Calculated properties

Al4BaS7 (Pmn21, orthorhombic) | DFT (r2SCAN) (remark: signs depend on the cell's orientation) | linear EO (Pockels) coefficient r33: 2.51 pm/V | linear EO (Pockels) coefficient r13: -1.28 pm/V | linear EO (Pockels) coefficient r23: -0.70 pm/V | linear EO (Pockels) coefficient r51: -0.57 pm/V | linear EO (Pockels) coefficient r42: -0.47 pm/V
InRh2Nb2Sb (I-42d, tetragonal), holes | HSE06 + spin-orbit coupling | Seebeck coefficient at 600 K and a carrier concentration of 1e+18 cm⁻³: 532 μV/K | Seebeck coefficient at 600 K and a carrier concentration of 1e+19 cm⁻³: 339 μV/K | Seebeck coefficient at 600 K and a carrier concentration of 1e+20 cm⁻³: 174 μV/K | Seebeck coefficient at 600 K and a carrier concentration of 1e+21 cm⁻³: 62 μV/K